Calculated properties

When tetragonal Cu3Be2O5 (P4_2/mmc, No. 131) is calculated with HSE06 hybrid DFT, the calculated band-gap energy is 2.90 eV.
When NiFeVO5 (C2/c) is calculated with r2SCAN+U, the calculated band-gap energy is 2.07 eV.
When trigonal InGeTe3 (P-31m, No. 162) is calculated with HSE06 hybrid DFT, the calculated band-gap energy is 1.05 eV.
We ran HSE06 hybrid DFT on rhombohedral V2W2O9 (R-3c, No. 167) and found that its calculated band-gap energy is 1.75 eV.
When hexagonal MoBe4C3 (P6_3/mmc, No. 194) is calculated with HSE06 hybrid DFT, the calculated band-gap energy is 0.86 eV.
When monoclinic AuGa3O6 (P2/m, No. 10) is calculated with HSE06 hybrid DFT, the calculated band-gap energy is 3.19 eV.
We ran G0W0 with spin-orbit coupling on Tl2MgSnTe4 (I-42m) and found that its calculated band-gap energy is 1.16 eV.
When triclinic AsSe2 (P-1, No. 2) is calculated with G0W0 with spin-orbit coupling, the calculated band-gap energy is 1.73 eV.
When Cu3NiO6 (Ibca) is calculated with r2SCAN+U, the calculated band-gap energy is 0.00 eV.
We ran HSE06 hybrid DFT on trigonal LiTi2S3Cl3 (P-31m, No. 162) and found that its calculated band-gap energy is 0.91 eV.
We ran r2SCANh on MnVO3 (P-1) and found that its calculated band-gap energy is 1.94 eV.
We ran r2SCANh on orthorhombic LaTiO3 (Pnma, No. 62) and found that its calculated band-gap energy is 1.25 eV. As measured, it has a band gap of 0.2 eV (orthorhombic perovskite, Mott gap).
When monoclinic MnSb2Se5 (P2_1/m, No. 11) is calculated with HSE06+D3, the calculated band-gap energy is 0.00 eV.
We ran HSE06 hybrid DFT on orthorhombic perovskite LaInO3 and found that its calculated band-gap energy is 4.34 eV.
When trigonal Ge2ReO6 (P-31m, No. 162) is calculated with HSE06 hybrid DFT, the calculated band-gap energy is 2.53 eV.
When LiZn2FeS4 (Pmc21) is calculated with HSE06 hybrid DFT, the calculated band-gap energy is 0.79 eV.